Calculated properties

| compound | space group | theory | magnetic moment per atom [μ_B/atom] |
|---|---|---|---|
| Ti4Mn4Al | R-3 | GGA-PBEsol | 0.31 |